Simulation summary

| crystal | system | functional | theoretical band-gap energy [eV] |
|---|---|---|---|
| ordered InSe0.5S0.5 | free-standing 2D crystal | PBE0@PBE | 2.85 |